r²SCAN+rVV10//rev-vdW-DF2 gives CH2NH on Ru(0001) (remark: the same calculation in rev-vdW-DF2 missed its lab check on binding energies) an adsorption Gibbs free energy ΔG_ads(T, p) at T = 200 °C and p = 10 Pa, harmonic approximation of -0.81 eV, an adsorption Gibbs free energy ΔG_ads(T, p) at T = 300 °C and p = 10 Pa, harmonic approximation of -0.54 eV and an adsorption Gibbs free energy ΔG_ads(T, p) at T = 400 °C and p = 10 Pa, harmonic approximation of -0.27 eV. optB88-vdW//rev-vdW-DF2 gives MoO2Br adsorbed on Mo(111) (remark: the same calculation in rev-vdW-DF2 missed its lab check on binding energies) an adsorption Gibbs free energy ΔG_ads(T, p) at T = 200 °C and p = 10 Pa, harmonic approximation of -5.38 eV, an adsorption Gibbs free energy ΔG_ads(T, p) at T = 300 °C and p = 10 Pa, harmonic approximation of -5.07 eV and an adsorption Gibbs free energy ΔG_ads(T, p) at T = 400 °C and p = 10 Pa, harmonic approximation of -4.77 eV. r²SCAN+rVV10//rev-vdW-DF2 predicts that MoO2Cl2 on the Mo/Si-terminated (110) surface of tetragonal MoSi2 (remark: the same calculation in rev-vdW-DF2 missed its lab check on binding energies) has an adsorption Gibbs free energy ΔG_ads(T, p) at T = 200 °C and p = 10 Pa, harmonic approximation of -2.47 eV, an adsorption Gibbs free energy ΔG_ads(T, p) at T = 300 °C and p = 10 Pa, harmonic approximation of -2.18 eV and an adsorption Gibbs free energy ΔG_ads(T, p) at T = 400 °C and p = 10 Pa, harmonic approximation of -1.88 eV. optB88-vdW//rev-vdW-DF2 gives HCN adsorbed on Si/Ti-terminated C54-TiSi2(131) (axes a < b < c) (remark: the same calculation in rev-vdW-DF2 missed its lab check on binding energies; the surface itself rearranges) an adsorption Gibbs free energy ΔG_ads(T, p) at T = 200 °C and p = 10 Pa, harmonic approximation of -0.85 eV, an adsorption Gibbs free energy ΔG_ads(T, p) at T = 300 °C and p = 10 Pa, harmonic approximation of -0.59 eV and an adsorption Gibbs free energy ΔG_ads(T, p) at T = 400 °C and p = 10 Pa, harmonic approximation of -0.33 eV. optB88-vdW//rev-vdW-DF2 predicts that Al(CH3CH(CH2)CH3)3 adsorbed on Al-terminated θ-CuAl2(001) (remark: the same calculation in rev-vdW-DF2 missed its lab check on binding energies; some starts fell apart, so it may be short-lived) has an adsorption Gibbs free energy ΔG_ads(T, p) at T = 200 °C and p = 10 Pa, harmonic approximation of 0.00 eV, an adsorption Gibbs free energy ΔG_ads(T, p) at T = 300 °C and p = 10 Pa, harmonic approximation of 0.29 eV and an adsorption Gibbs free energy ΔG_ads(T, p) at T = 400 °C and p = 10 Pa, harmonic approximation of 0.58 eV. rev-vdW-DF2 gives cyclo[CH(CH2CH3)CH2CH2CH2CH2](ads) on Ir(111) (remark: this method missed its lab check on binding energies) an adsorption Gibbs free energy ΔG_ads(T, p) at T = 200 °C and p = 10 Pa, harmonic approximation of 0.35 eV, an adsorption Gibbs free energy ΔG_ads(T, p) at T = 300 °C and p = 10 Pa, harmonic approximation of 0.62 eV and an adsorption Gibbs free energy ΔG_ads(T, p) at T = 400 °C and p = 10 Pa, harmonic approximation of 0.88 eV. optB88-vdW//rev-vdW-DF2 gives WO2Cl2 adsorbed on Si-terminated tetragonal WSi2(112) (remark: the same calculation in rev-vdW-DF2 missed its lab check on binding energies) an adsorption Gibbs free energy ΔG_ads(T, p) at T = 200 °C and p = 10 Pa, harmonic approximation of -1.54 eV, an adsorption Gibbs free energy ΔG_ads(T, p) at T = 300 °C and p = 10 Pa, harmonic approximation of -1.26 eV and an adsorption Gibbs free energy ΔG_ads(T, p) at T = 400 °C and p = 10 Pa, harmonic approximation of -0.97 eV. r²SCAN+rVV10//rev-vdW-DF2 predicts that POF3 on Rh(211) (remark: the same calculation in rev-vdW-DF2 missed its lab check on binding energies; some starts fell apart, so it may be short-lived; the slab's lower magnetic state isn't used) has an adsorption Gibbs free energy ΔG_ads(T, p) at T = 200 °C and p = 10 Pa, harmonic approximation of 0.20 eV, an adsorption Gibbs free energy ΔG_ads(T, p) at T = 300 °C and p = 10 Pa, harmonic approximation of 0.45 eV and an adsorption Gibbs free energy ΔG_ads(T, p) at T = 400 °C and p = 10 Pa, harmonic approximation of 0.70 eV. RPBE//rev-vdW-DF2 predicts that SiCl2I2 on the Si-terminated (110) surface of Mo3Si (remark: the same calculation in rev-vdW-DF2 missed its lab check on binding energies) has an adsorption Gibbs free energy ΔG_ads(T, p) at T = 200 °C and p = 10 Pa, harmonic approximation of 0.76 eV, an adsorption Gibbs free energy ΔG_ads(T, p) at T = 300 °C and p = 10 Pa, harmonic approximation of 1.03 eV and an adsorption Gibbs free energy ΔG_ads(T, p) at T = 400 °C and p = 10 Pa, harmonic approximation of 1.30 eV. optB88-vdW//rev-vdW-DF2 predicts that the CH2NH adsorbate on the Hf/N-terminated HfN(100) facet (remark: the same calculation in rev-vdW-DF2 missed its lab check on binding energies) has an adsorption Gibbs free energy ΔG_ads(T, p) at T = 200 °C and p = 10 Pa, harmonic approximation of -0.91 eV, an adsorption Gibbs free energy ΔG_ads(T, p) at T = 300 °C and p = 10 Pa, harmonic approximation of -0.65 eV and an adsorption Gibbs free energy ΔG_ads(T, p) at T = 400 °C and p = 10 Pa, harmonic approximation of -0.40 eV. r²SCAN+rVV10//rev-vdW-DF2 gives Co(acac)2 adsorbed on Si-terminated CoSi2(111) (acac: acetylacetonate) (remark: the same calculation in rev-vdW-DF2 missed its lab check on binding energies; may be bound too weakly, as this method favours another spin) an adsorption Gibbs free energy ΔG_ads(T, p) at T = 200 °C and p = 10 Pa, harmonic approximation of -0.52 eV, an adsorption Gibbs free energy ΔG_ads(T, p) at T = 300 °C and p = 10 Pa, harmonic approximation of -0.17 eV and an adsorption Gibbs free energy ΔG_ads(T, p) at T = 400 °C and p = 10 Pa, harmonic approximation of 0.17 eV. rev-vdW-DF2 gives HI adsorbed on Al/Co-terminated CoAl(110) (remark: this method missed its lab check on binding energies) an adsorption Gibbs free energy ΔG_ads(T, p) at T = 200 °C and p = 10 Pa, harmonic approximation of 0.42 eV, an adsorption Gibbs free energy ΔG_ads(T, p) at T = 300 °C and p = 10 Pa, harmonic approximation of 0.63 eV and an adsorption Gibbs free energy ΔG_ads(T, p) at T = 400 °C and p = 10 Pa, harmonic approximation of 0.85 eV.